First-principles data

We ran BLYP on a gallium-for-tin substitution (next to 4 Si) in SiSn (No. 8) (6.25% Ga doping) and found that its near-Fermi-level density of states (DOS, window half-width ≈ 0.4 eV) is 0.124 states/eV per atom.

When Ge2Te (No. 11) is calculated with HSE06, the near-Fermi-level density of states (DOS, window half-width ≈ 0.4 eV) is 0.110 states/eV per atom.

We ran HSE06 on a neutral Ba vacancy (9-fold site) in Ba3Ti2O6 (I4/mmm) (44-atom cell) and found that its near-Fermi-level density of states (DOS, window half-width ≈ 0.4 eV) is 0.220 states/eV per atom.

We ran PBEsol on a neutral missing hafnium atom in HfPtNi4 (No. 216) (24 atoms per supercell) (remark: doubtful) and found that its near-Fermi-level density of states (DOS, window half-width ≈ 0.4 eV) is 1.464 states/eV per atom.

When a neutral nickel-on-copper antisite in Mg2NiCu3 (No. 166) (24 atoms per supercell) is calculated with rMS-RPBEl, the near-Fermi-level density of states (DOS, window half-width ≈ 0.4 eV) is 0.468 states/eV per atom.

When a neutral Rh interstitial in Y3IrRhPtZn3 (P3) (27-atom cell) is calculated with r2SCAN+SOC, the near-Fermi-level density of states (DOS, window half-width ≈ 0.4 eV) is 0.481 states/eV per atom.

We ran HSE06 on LaTa4O12 (Im-3m) and found that its near-Fermi-level density of states (DOS, window half-width ≈ 0.4 eV) is 0.262 states/eV per atom.

We ran r2SCAN on a tantalum-for-hafnium substitution (site 1 of 2) in HfZrTiN3 (No. 187) (1 out of 8) and found that its near-Fermi-level density of states (DOS, window half-width ≈ 0.4 eV) is 0.294 states/eV per atom.